Calculated properties

Nb3Ru (space group Fm-3m)
functional: AM05+SOC
density of states within about 0.2 eV of the Fermi energy: 0.565 states/eV per atom

orthorhombic Ni5Nb (space group Cmmm)
functional: WC
remark: doubtful: the average over energy may be far from the value at the Fermi level itself, and can even change the other way
density of states within about 0.2 eV of the Fermi energy: 0.859 states/eV per atom

tetragonal AlNi2Nb (space group P4/mmm)
functional: r²SCAN+rVV10
density of states within about 0.2 eV of the Fermi energy: 0.669 states/eV per atom
⟨v_F⟩: 4.325 10⁵ m/s
free-carrier plasma energy averaged over all directions: 6.168 eV
intraband plasma frequency ω_p (E ∥ ab): 6.685 eV
ρ_0λ averaged over transport directions: 7.498 10⁻¹⁶ Ω m²
ρλ perpendicular to the c-axis: 6.271 10⁻¹⁶ Ω m²

hexagonal Al5Ru (space group P-62m)
functional: HISS
density of states within about 0.2 eV of the Fermi energy: 0.313 states/eV per atom

tetragonal SnTaTi2 (space group P4/mmm)
functional: DFT (r2SCAN)
density of states within about 0.2 eV of the Fermi energy: 0.631 states/eV per atom
⟨v_F⟩: 3.850 10⁵ m/s
free-carrier plasma energy averaged over all directions: 3.926 eV
intraband plasma frequency ω_p (E ∥ ab): 3.957 eV
intraband plasma energy for polarisation parallel to the c axis: 3.865 eV
ρ_0λ averaged over transport directions: 13.90 10⁻¹⁶ Ω m²

tetragonal Pt2YCa (space group P4/mmm)
functional: MS0
density of states within about 0.2 eV of the Fermi energy: 0.416 states/eV per atom
⟨v_F⟩: 7.212 10⁵ m/s

tetragonal PbMgSi2Sb4 (space group I-4), on the lattice of MgCdSi2Sb4
functional: DFT-PBEsol
density of states within about 0.2 eV of the Fermi energy: 0.435 states/eV per atom

IrPtAl2 (space group P4/mmm)
functional: optB88-vdW
density of states within about 0.2 eV of the Fermi energy: 0.224 states/eV per atom
⟨v_F⟩: 9.508 10⁵ m/s
Voigt–Reuss–Hill shear modulus: 88.12 GPa
Young's modulus E in the Hill approximation: 231.6 GPa
C11: 308.7 GPa
C12: 160.2 GPa

trigonal Cu2PbSrO2Te2 (space group P3m1)
functional: optPBE-vdW
density of states within about 0.2 eV of the Fermi energy: 0.552 states/eV per atom

tetragonal In2AsN (space group P4/mmm), at 6 GPa
functional: hybrid DFT (HSE06)
density of states within about 0.2 eV of the Fermi energy: 0.268 states/eV per atom
⟨v_F⟩: 6.062 10⁵ m/s

Ti3Si4 (space group I4/mmm), on the lattice of W3Si4
functional: WC
density of states within about 0.2 eV of the Fermi energy: 0.886 states/eV per atom

tetragonal PdNiRh4La2B2 (space group I4/mmm), +3% uniaxial strain along [001]
functional: hybrid DFT (HSE06)
density of states within about 0.2 eV of the Fermi energy: 0.134 states/eV per atom
strain energy per atom: 8.772 meV atom⁻¹
tension-positive uniaxial stress: 6.158 GPa

trigonal In3Pd2 (space group P-3m1)
functional: DFT (LDA)
density of states within about 0.2 eV of the Fermi energy: 0.309 states/eV per atom

Zr5Ru3 (space group P4/mmm), on the lattice of Ti5Ru3
functional: hybrid DFT (HSE06)
density of states within about 0.2 eV of the Fermi energy: 0.435 states/eV per atom

tetragonal RhZrMg (space group P4/nmm)
functional: r²SCAN+SOC
density of states within about 0.2 eV of the Fermi energy: 0.509 states/eV per atom

tetragonal Zn2TiGe (space group P4/mmm), on the lattice of HfZn2Ge
functional: DFT (LDA)
density of states within about 0.2 eV of the Fermi energy: 0.378 states/eV per atom
⟨v_F⟩: 5.647 10⁵ m/s